Computed values

At the r2SCAN+rVV10 level, KS₃TlZr (P2₁/m) shows a theoretical band gap of 1.3 eV.
At the r2SCAN meta-GGA level, AlHf₂Ti (Pmma) shows a theoretical band gap of 0.0 eV.
According to r2SCAN meta-GGA, CuO₂Pd (Pmna) has a theoretical band gap of 0.9 eV.
According to HSE06 hybrid DFT, ordered Sr₀.₇₅Ca₀.₂₅SnO₃ (Pm) has a theoretical band gap of 3.7 eV.
At the HSE06 hybrid DFT level, MnPaNpO6 (C2/c) shows a theoretical band gap of 2.9 eV.
At the r2SCAN meta-GGA level, FeGe₄Ni₃Y₂ (P4̄m2) shows a theoretical band gap of 0.0 eV.
At the HSE06 hybrid DFT level, Ca₃O₆Pu (R3̄) shows a theoretical band gap of 2.9 eV.
According to r2SCAN+U, Cr₂CsNiO₈ (P1̄) has a theoretical band gap of 0.7 eV.
According to r2SCAN meta-GGA, Hf2Pt2CuZn (Ibam) has a theoretical band gap of 0.0 eV.
According to HSE06 hybrid DFT, BrF₂LiPb (Cmcm) has a theoretical band gap of 4.8 eV.
According to GW (G0W0@r2SCAN), YF3 (Pm-3m) has a theoretical band gap of 11.7 eV.
At the HSE06 hybrid DFT level, Cr₄LaO₁₂Y₃ (Pm) shows a theoretical band gap of 4.4 eV.
According to HSE06 hybrid DFT, C₇H₉LiO₉S (P1̄) has a theoretical band gap of 3.2 eV.
According to r2SCAN+rVV10, Ac3AlS6 (Cmc21) has a theoretical band gap of 2.8 eV.
According to r2SCAN meta-GGA, MnIrZnGa (F-43m) has a theoretical band gap of 0.0 eV.
At the HSE06 hybrid DFT level, O₂STm₂ (P3̄m1) (remark: 4f levels left out) shows a theoretical band gap of 4.2 eV.
At the HSE06 hybrid DFT level, CuNSr (Pnma) shows a theoretical band gap of 1.1 eV.
According to HSE06 hybrid DFT, AsKNa₂S₄ (I4̄2m) has a theoretical band gap of 3.1 eV.
At the r2SCAN meta-GGA level, Ca2TiIr3 (P63/mmc) shows a theoretical band gap of 0.0 eV.
According to HSE06 hybrid DFT, C₁₂H₂₀Cl₂N₂O₂Pd (P2₁) has a theoretical band gap of 3.7 eV.
At the HSE06 hybrid DFT level, CuLi₃P₃ (C2/m) shows a theoretical band gap of 0.0 eV.
According to GW (G0W0@r2SCAN), Cs₃F₆Y (I4/mmm) has a theoretical band gap of 9.4 eV.
At the HSE06 hybrid DFT level, Pd₆SnTe (P4/mmm) shows a theoretical band gap of 0.0 eV.
At the HSE06 hybrid DFT level, BiCsF₆Mg (Imma) shows a theoretical band gap of 5.6 eV.
At the r2SCAN+rVV10 level, HfTe₄Ti₂ (C2/m) shows a theoretical band gap of 0.0 eV.
According to HSE06 hybrid DFT, O₂Se₂SnSr₂ (C2/m) has a theoretical band gap of 2.7 eV.
At the HSE06 hybrid DFT level, EuGe₂Rh₂ (I4/mmm) shows a theoretical band gap of 0.0 eV.
According to HSE06 hybrid DFT, AuBaNdSSe₂ (Cmcm) (remark: 4f levels left out) has a theoretical band gap of 1.9 eV.
At the HSE06 hybrid DFT level, α-BeCl₂ shows a theoretical band gap of 7.8 eV.
According to HSE06 hybrid DFT, Bi₄HfNi₄Zr₂ (I4̄2m) has a theoretical band gap of 0.5 eV.
According to HSE06 hybrid DFT, K₃La₃PaS₈ (R3̄m) has a theoretical band gap of 1.8 eV.
According to HSE06 hybrid DFT, GeLiO₄Sc (Pnma) has a theoretical band gap of 6.0 eV.